With vdW-DF-C09, we obtain for NaSnN(11-20) surface (P63mc) (8.3 Å slab) an electron affinity χ of 2.58 eV.
With DFT (PBEsol), we obtain for GeSiO4(100) surface (Pmn21) (7.0 Å slab) an electron affinity χ of 5.82 eV.